Computed values

When AgSn2Sb in P4/mmm is calculated with DFT (PBEsol), the lattice constant a is 4.138 Å, the lattice constant c is 5.953 Å, the density is 7.608 g/cm³ and the mean distance to the nearest neighbour is 2.926 Å.